Calculated properties

HSE06 hybrid DFT run on Al1 Sb1 Te1 Zn1 [P3m1, trigonal] finished: calculated Eg = 1.51 eV
HSE06 hybrid DFT run on SrMn4O8 [P21/c] (remark: the magnetic order is undecided) finished: total magnetic moment per atom = 0.00 μB/atom